DFT results

Rh₃ErSi₂ (space group P6/mmm); r2SCAN; nearest neighbours (Rh–Si) 2.41 Å; nearest neighbours (Er–Si) 3.16 Å
Pd2PtAl (space group Fmmm); r2SCAN; nearest neighbours (Pd–Al) 2.51 Å; nearest neighbours (Pt–Al) 2.51 Å
Sn₂Al₂SrBa₂ (space group Immm); r2SCAN; nearest neighbours (Al–Al) 2.51 Å; nearest neighbours (Al–Sn) 2.74 Å; nearest neighbours (Ba–Sn) 3.58 Å; nearest neighbours (Sr–Al) 3.66 Å
EuHfS₃O₁₂ (space group R3c); r2SCAN; nearest neighbours (S–O) 1.44 Å; nearest neighbours (Hf–O) 2.06 Å; nearest neighbours (Eu–O) 2.44 Å
Y2ScGaO (space group P4/mmm); r2SCAN; nearest neighbours (Sc–O) 2.16 Å; nearest neighbours (Y–O) 2.36 Å; nearest neighbours (Y–Ga) 3.20 Å
CaMg2Pd4Sn (space group R-3m); r2SCAN; nearest neighbours (Pd–Sn) 2.68 Å; nearest neighbours (Mg–Pd) 2.72 Å; nearest neighbours (Ca–Pd) 2.90 Å
VNbCAs (space group P-3m1); r2SCAN; nearest neighbours (V–C) 2.11 Å; nearest neighbours (Nb–C) 2.20 Å; nearest neighbours (V–As) 2.54 Å
ScZrGe4 (space group Amm2); r2SCAN; nearest neighbours (Ge–Ge) 2.54 Å; nearest neighbours (Sc–Ge) 2.78 Å; nearest neighbours (Zr–Ge) 2.79 Å
Mg₂CuLaSe₄ (space group Cmcm); r2SCAN; nearest neighbours (Cu–Se) 2.40 Å; nearest neighbours (Mg–Se) 2.68 Å; nearest neighbours (La–Se) 3.01 Å
HfTi2P (space group Cmcm); r2SCAN; nearest neighbours (Ti–P) 2.52 Å; nearest neighbours (Hf–P) 2.71 Å
Ba2Rh3PdBi4 (space group P-4m2); r2SCAN+rVV10; nearest neighbours (Rh–Bi) 2.70 Å; nearest neighbours (Pd–Bi) 2.76 Å; nearest neighbours (Ba–Rh) 3.56 Å
SnAu (space group Fm-3m); r2SCAN; nearest neighbours (Au–Sn) 2.85 Å
Ir₇Mn₄Ge₆ (space group Im-3m); r2SCAN; nearest neighbours (Ir–Ge) 2.47 Å; nearest neighbours (Mn–Ir) 2.84 Å
CaTi₄As₆O₂₄ (space group R-3); r2SCAN; nearest neighbours (As–O) 1.68 Å; nearest neighbours (Ti–O) 1.87 Å; nearest neighbours (Ca–O) 2.42 Å
Na2SrNpF8 (space group I-4m2); r2SCAN+U; nearest neighbours (Np–F) 2.28 Å; nearest neighbours (Na–F) 2.45 Å; nearest neighbours (Sr–F) 2.47 Å
SrPdAu2 (space group R-3m); r2SCAN; nearest neighbours (Pd–Au) 2.78 Å; nearest neighbours (Sr–Au) 3.25 Å; nearest neighbours (Sr–Pd) 3.25 Å